{"compound": "zinc-blende Ge0.5Si0.5", "system": "La on the Ge site, under the most favourable growth conditions for the dopant, Δμ_La = -2.26 eV and Δμ_Ge = 0 eV relative to the elemental phases", "method": "r2SCAN with HSE06 band edges", "remark": "not converged with the cell's size; not checked against measurements", "formation energy with Fermi level at valence band top (charge +1) [eV]": 4.37, "formation energy with Fermi level at valence band top (charge 0) [eV]": 4.68, "formation energy with Fermi level at valence band top (charge -1) [eV]": 5.16, "formation energy with Fermi level in mid gap [eV]": 4.61}
{"compound": "an isolated pair of neutral N and Re atoms", "system": "lowest electronic state found, relative to the separate atoms", "method": "scalar-relativistic r2SCAN", "remark": "not checked against measurements; lacks spin-orbit coupling, which matters here", "interaction energy (1.4 Å apart) [eV]": -2.897, "interaction energy (1.5 Å apart) [eV]": -4.829}
{"compound": "a-InGaZnO4 obtained at a quenching rate of 270 K ps⁻¹", "system": "O atom (neighbours Ga at 1.82 Å (which has 3 O), Ga at 1.83 Å (4 O), Zn at 2.02 Å (5 O); 2.79 Å from the defect) at an O vacancy (charge +1; the missing O was bonded to 1 Ga and 2 Zn; nearest metals Ga at 1.6 Å, Zn at 2.0 Å, Zn at 2.4 Å, Ga at 2.7 Å and Ga at 2.7 Å)", "method": "HSE06 on r2SCAN geometries", "remark": "a learned potential made the glass; this form is never the stable one in HSE06", "net s spin on the atom (in its PAW sphere) [electrons]": 0.008, "net p spin on the atom (in its PAW sphere) [electrons]": 0.039}
{"compound": "gas-phase dissociative ionization e⁻ + 4-CF3C6H4NH2 → C7H6F2N (SMILES Nc1ccc([C](F)F)cc1) + F⁺ + 2 e⁻", "system": "parent molecule: 4-(trifluoromethyl)aniline", "method": "r2SCAN-D4//ωB97X-D3(BJ)", "thermochemical threshold energy at 0 K [eV]": 22.44}
{"compound": "gas-phase reaction Al(C2H5)2(CH3O) → Al(C2H5)(CH3O)(CH2) + CH3", "method": "r2SCAN-D4//PBE0-D3(BJ)", "remark": "not checked against measurements", "reaction enthalpy at 298 K [kJ/mol]": 311.2}
{"compound": "the aqueous cleavage of the Ge-F bond of [GeF4-F]⁻ by OH⁻", "system": "3 further explicit waters, etchant at 1 mol/L, associative path", "method": "ωB97M-V/SMD//B3LYP-D4", "remark": "this method missed its lab check; the change with temperature is unreliable; continuum solvation is poor at so high a charge", "Gibbs energy barrier at 80 °C (largest rise from the reactants or any minimum reached first) [kJ/mol]": 61.6, "log10 of the Eyring rate per bond in s⁻¹ (80 °C, 1 mol/L of etchant)": 3.8}
{"compound": "the gas-phase dissociation SnMe3(NCO) → SnMe2(NCO) + CH3", "method": "r2SCAN-D4//ωB97X-D3(BJ)", "remark": "not checked against measurements", "bond dissociation energy at 0 K [eV]": 2.65}
{"compound": "reaction step from RuF5* and SiH3* to RuF4* and SiH3F* on the Ru(0001) facet", "method": "harmonic transition-state theory on rev-vdW-DF2", "remark": "this method missed its lab check on barriers; a lower path, on which other bonds change too, may exist; a reactant or product has no intact minimum; further bonds break past the saddle", "log10 of the forward rate constant in s⁻¹ (200 °C, per site at unit coverages)": 3.0, "log10 of the forward rate constant in s⁻¹ (300 °C, per site at unit coverages)": 4.6, "log10 of the forward rate constant in s⁻¹ (400 °C, per site at unit coverages)": 5.8}